Simulation summary

When a single N atom inserted into amorphous TaN (in one cell, at the most stable site, with nearby atoms Ta 2.07, Ta 2.08, Ta 2.10, Ta 2.16, Ta 2.23 Å away, without zero-point energy) is calculated with PBEsol on rescaled r²SCAN geometries (remark: not checked against measurements; a learned potential made the glass), the dissolution energy per atom from gaseous N₂ at the most stable site is -2.09 eV. When a La-on-Hf substitution in monoclinic hafnium(IV) oxide (charge state -1, free-carrier scattering neglected, defect concentration 1 × 10²⁰ cm⁻³, directionally averaged) is calculated with r²SCAN + T-matrix and Boltzmann transport (remark: this method missed its lab check on dopants that give free carriers; the defect's scattering is probably a little low; the host's anharmonic force constants fit less well than usual), the phonon thermal conductivity kph at 300 K for a Casimir length of 20 nm is 4.76 W m-1 K-1, the phonon thermal conductivity kph at 300 K for a Casimir length of 100 nm is 7.08 W m-1 K-1 and the phonon thermal conductivity kph at 300 K for a Casimir length of 1000 nm is 9.67 W m-1 K-1. When the isolated neutral Xe–Ir diatomic system (state: lowest found, energy reference: free atoms) is calculated with scalar-relativistic ωB97M-V (remark: not checked against measurements), the E_int at R = 0.9 Å is 529.6 eV, the E_int at R = 1 Å is 336.8 eV and the E_int at R = 1.1 Å is 215.7 eV. We ran r²SCAN molecular dynamics on the Si primary knock-on atom (PKA) in trisilicon tetranitride (β-Si₃N₄ type, single 35.7 eV recoil event from a site 4-fold coordinated by N, 182-atom simulation cell at 0 K, initial velocity along [0.23 0.03 -0.26 1], 60° from head-on with a bonded atom, N lying 3.4 Å along the initial line of flight and 1.2 Å off it) and found that its instantaneous KE of the primary recoil (t = 3.59 fs) is 32.21 eV, its instantaneous KE of the primary recoil (t = 5.05 fs) is 30.23 eV, its instantaneous KE of the primary recoil (t = 7.32 fs) is 27.69 eV, its instantaneous KE of the primary recoil (t = 11.34 fs) is 23.45 eV, its instantaneous KE of the primary recoil (t = 16.62 fs) is 17.23 eV and its instantaneous KE of the primary recoil (t = 25.37 fs) is 5.16 eV. When an O atom (bonded to 3 In and 1 Zn; 3.83 Å from the defect) at interstitial H (charge +1; as a hydroxyl; nearest metals Zn at 2.2 Å, Zn at 2.3 Å, Zn at 2.4 Å, In at 2.8 Å and In at 2.9 Å) in In-Ga-Zn oxide (amorphous, 5:1:6 metal atomic ratio) is calculated with HSE06 on r²SCAN geometries (remark: such values missed their lab check; a learned potential made the glass), the ¹⁷O NMR quadrupolar coupling parameter C_Q is 1.84 MHz. We ran r²SCAN+rVV10 on a single Ca atom on free-standing graphene with a 3-atom vacancy cluster (trivacancy) (remark: not checked against measurements; leaving the opening costs more) and found that its trans-sheet penetration energy barrier measured from the as-landed position is 1.86 eV. When Sn_3 on graphene (lowest-energy isomer identified, without surface reaction) is calculated with rev-vdW-DF2 (remark: the same calculation in r2SCAN+rVV10 missed its lab check), the per-atom dissociation energy of the supported cluster into isolated adatoms is 1.55 eV and the dissociation energy for loss of one atom as an isolated adatom is 2.61 eV. We ran ωB97M-V//ωB97X-D3(BJ) on the gas-phase dissociation Ge(OEt)⁺ → Ge⁺ + OEt (remark: not checked against measurements; a structure keeps a stray imaginary mode) and found that its reaction energy for dissociation at 0 K is 4.95 eV.